Simulation summary

Q: What does optB88-vdW give for TiCuZnSn (No. 47)?
A: The volume is 16.3 Å3/atom.

Q: What does DFT-PBEsol give for Ga3AlPAs3 (P3m1) (-1% biaxial strain in the (0001) plane)?
A: The calculated band gap is 0.94 eV.

Q: What does DFT-r2SCAN give for ScO2 (Immm)?
A: The volume is 11.0 Å3/atom.

Q: What does DFT-r2SCAN give for TiW (Fd-3m)?
A: The density ρ is 11.99 g/cm^3, the mean nearest-neighbour distance is 2.752 Å, the lattice parameter a is 6.355 Å and the average distance from the Ti site to its 8 nearest neighbors is 2.752 Å.

Task: estimate the DFT-r2SCAN result for K5NaO2Po (No. 123) (remark: without LO-TO splitting).
Answer: highest phonon wavenumber at q = 0 (without LO–TO splitting) 423 cm-1

Q: What does PET-OMat-S (machine-learned potential) give for Y2HfGa5 (No. 107)?
A: The C44 is 2.57 GPa, the polycrystalline Poisson's ratio ν (Hill average) is 0.414, the isotropic aggregate VP is 3.631 km s⁻¹, the shear sound speed (polycrystalline) is 1.387 km s⁻¹ and the elastic-constant Debye temperature TD is 172.2 K.

Task: estimate the r²SCAN+D3(BJ) result for LaBr2I (No. 166).
Answer: density ρ 5.184 g/cm^3, mean nearest-neighbour distance 3.166 Å, lattice parameter a 5.217 Å, c-axis lattice parameter 34.70 Å and average distance from the Br site to the atoms in its nearest-neighbour shell 3.281 Å

Q: What does HISS give for Zr3PtSe8 (No. 164)?
A: The calculated minimum direct energy gap is 1.700 eV.

Task: estimate the DFT-PBEsol result for BaAg2GeSSe3 (P1) (-2% uniaxial strain along [100]).
Answer: energy relative to the unstrained structure 1.162 meV per atom and σ (uniaxial, tension positive) -0.751 GPa

Task: estimate the DFT-HSE06 result for CrGe2 (No. 139).
Answer: volume 13.4 Å3/atom

Task: estimate the DFT-r2SCAN result for Sc3RuRh2Ga3 (No. 189).
Answer: D(E) averaged from about 0.2 eV below to about 0.2 eV above EF 0.714 states/eV per atom

Task: estimate the EAM (force field) result for L10 FePt (P4/mmm) (remark: without LO-TO splitting).
Answer: highest phonon wavenumber at q = 0 (without LO–TO splitting) 232 cm-1